[r2SCAN on HSE06 geometries] m-HfO₂, defect pair of substitutional Al on the Hf site and substitutional S on the O site, defect charge 0, S = 1/2, O position (3 × Hf, d_avg = 2.08 Å), ~C1 point symmetry (remark: this charge is never the stable one): net spin magnetization summed over all Al sites = 0.00 electrons, net spin magnetization summed over all Hf sites = 0.05 electrons, net spin magnetization summed over all O sites = 0.49 electrons, net spin magnetization summed over all S sites = 0.46 electrons
[HSE06] hydrogen interstitial near the interface between orthorhombic Hf₀.₅Zr₀.₅O₂(100) and amorphous Al₂O₃, site 0.2 Å deep in the orthorhombic Hf₀.₅Zr₀.₅O₂ from interface 2, bound to 1 O (charge +1) or to 1 Al (charge -1) (remark: one site in one model; a metastable level; the H stays a proton, with its electrons on the stack's own atoms; its depth differs with its charge; this method missed its lab check; includes rebonding): optical (-1 → 0) transition level above the o-Hf₀.₅Zr₀.₅O₂ VBM = 0.53 eV, Franck-Condon shift in the final state of the -1 → 0 charge transition = 1.97 eV, 1D configuration coordinate offset ΔQ, charge states 0/-1 = 11.0 amu^½ Å
[r2SCAN+rVV10] 2×1-reconstructed Si(100) surface with each dimer atom capped by a single hydrogen atom, reaction Si-H* + Ga(NMe2)3 → Si-Ga(NMe2)2* + HNMe2 (ligand exchange on a hydrogen-ended surface), 1.18 nm² supercell (remark: its k-points omit Γ, so the gap may be too wide): vacuum-aligned highest occupied eigenvalue of the initial slab = -5.26 eV, vacuum-aligned lowest empty level of the slab before the surface reaction = -3.56 eV, position of the slab's highest filled level on the vacuum scale following the reaction and release of any volatile product = -4.76 eV
[LDA] a bilayer of SnSSe (S-Sn-Se from the bottom) on SnSSe (Se-Sn-S from the bottom) midway between AcB CbA and AcB AcB stacking, sites lettered from the bottom, anions in capitals (remark: not checked against measurements): relative energy with respect to AcB CbA stacking = 3.67 meV per unit cell, interlayer spacing d (between the facing atomic planes) = 2.903 Å